First-principles data

Task: estimate the DFT-PBEsol result for TiPt (space group P4/mmm, No. 123).
Answer: density of states within about 0.2 eV of the Fermi level 0.992 states/eV per atom and mean Fermi velocity 4.194 10⁵ m/s

Q: What does vdW-DF-cx give for the (101̄0) facet of HfN (space group P6₃/mmc, No. 194) (d_slab = 5.4 Å)?
A: The density of states within about 0.2 eV of the Fermi level is 0.434 states/eV per atom.

Q: What does DFT-PBEsol give for the (11-20) surface of CuO2Br (space group R-3m) (4.7 Å film)?
A: The density of states within about 0.2 eV of the Fermi level is 0.767 states/eV per atom, the spin polarisation near the Fermi level is -1.44 % and the largest spin moment on one atom is 0.181 μB.

Task: estimate the DFT-HSE06 result for the (001) facet of MnNi₅Zn₆ (space group Immm, No. 71) (d_slab = 16.9 Å).
Answer: density of states within about 0.2 eV of the Fermi level 0.253 states/eV per atom, spin polarisation near the Fermi level -12.98 % and largest spin moment on one atom 4.065 μB

Task: estimate the DFT-PBEsol result for the (100) facet of Au₂AgIn (space group I4̄m2, No. 119) (d_slab = 10.2 Å) (remark: doubtful).
Answer: density of states within about 0.2 eV of the Fermi level 0.291 states/eV per atom

Task: estimate the r2SCAN+SOC result for the (110) facet of NbV₄W₅ (space group P4/mmm, No. 123) (d_slab = 8.7 Å).
Answer: density of states within about 0.2 eV of the Fermi level 0.863 states/eV per atom

Q: What does DFT-HSE06 give for the (110) facet of Ag₈Zn₂Ga (space group C2/m, No. 12) (d_slab = 7.8 Å)?
A: The density of states within about 0.2 eV of the Fermi level is 0.242 states/eV per atom.

Task: estimate the BLYP result for a (110) film of Ti2TaIr (about 9 Å thick).
Answer: density of states within about 0.2 eV of the Fermi level 0.993 states/eV per atom

Task: estimate the rev-vdW-DF2 result for the (010) facet of Ni₂Si (space group Pmmn, No. 59) (d_slab = 9.4 Å).
Answer: density of states within about 0.2 eV of the Fermi level 0.640 states/eV per atom

Q: What does HLE17 give for the (101̄0) facet of Hf₂TiAl₃ (space group P6₃/mmc, No. 194) (d_slab = 13.9 Å)?
A: The density of states within about 0.2 eV of the Fermi level is 1.057 states/eV per atom.

Q: What does DFT-r2SCAN give for the (101) surface of GdFe2B2 (space group I4/mmm) (13.4 Å film)?
A: The density of states within about 0.2 eV of the Fermi level is 0.440 states/eV per atom, the spin polarisation near the Fermi level is 28.61 % and the largest spin moment on one atom is 7.001 μB.

Q: What does HLE17 give for V8Mo (space group I4/mmm)?
A: The density of states within about 0.2 eV of the Fermi level is 1.731 states/eV per atom.

Q: What does DFT-PBEsol give for the (001) surface of LaPdGe2 (space group Cmcm) (8.8 Å film)?
A: The density of states within about 0.2 eV of the Fermi level is 0.515 states/eV per atom.

Task: estimate the DFT-HSE06 result for the (110) facet of Mg₂Au₃Bi (space group P4/mmm, No. 123) (d_slab = 9.4 Å) (remark: doubtful).
Answer: density of states within about 0.2 eV of the Fermi level 0.260 states/eV per atom

Q: What does DFT-PBEsol give for the (101̄0) facet of Mg₃Y₂Cu (space group P6₃/mmc, No. 194) (d_slab = 10.2 Å)?
A: The density of states within about 0.2 eV of the Fermi level is 1.035 states/eV per atom.

Task: estimate the MGGAC result for the (110) facet of HfZr₃Au₂ (space group P4mm, No. 99) (d_slab = 4.6 Å).
Answer: density of states within about 0.2 eV of the Fermi level 1.241 states/eV per atom

Task: estimate the DFT-r2SCAN result for the (110) facet of TaRu₃Al₂ (space group P4/mmm, No. 123) (d_slab = 8.7 Å) (remark: doubtful).
Answer: density of states within about 0.2 eV of the Fermi level 0.674 states/eV per atom

Task: estimate the DFT-HSE06 result for the (100) facet of TiNi₂Al₅ (space group I4/mmm, No. 139) (d_slab = 7.8 Å).
Answer: density of states within about 0.2 eV of the Fermi level 0.364 states/eV per atom

Q: What does BLYP give for PtPd₂Al (space group I4/mcm, No. 140)?
A: The density of states within about 0.2 eV of the Fermi level is 0.558 states/eV per atom.

Q: What does DFT-HSE06 give for MnSeTe (space group P3m1, No. 156)?
A: The density of states within about 0.2 eV of the Fermi level is 0.310 states/eV per atom, the spin polarisation near the Fermi level is 68.10 % and the largest spin moment on one atom is 3.984 μB.

Task: estimate the optPBE-vdW result for the (100) facet of Ba₂Cu₄Zn₅ (space group C2/m, No. 12) (d_slab = 5.1 Å).
Answer: density of states within about 0.2 eV of the Fermi level 0.611 states/eV per atom

Q: What does BLYP give for the (101̄0) facet of Y₃IrNi₂Al₃ (space group P6̄2m, No. 189) (d_slab = 18.1 Å)?
A: The density of states within about 0.2 eV of the Fermi level is 0.843 states/eV per atom.

Task: estimate the r2SCAN+SOC result for a two-dimensional crystal of Pd₅BiSe₂ (space group I4/mmm, No. 139) (2 ML) (remark: doubtful).
Answer: density of states within about 0.2 eV of the Fermi level 0.549 states/eV per atom

Q: What does DFT-r2SCAN give for a (010) film of Sc2Ni2Zn (about 8 Å thick (on the ordered crystal's own axes), with Pt for the outermost Ni)?
A: The density of states within about 0.2 eV of the Fermi level is 0.750 states/eV per atom, the spin polarisation near the Fermi level is 13.40 % and the largest spin moment on one atom is 0.208 μB.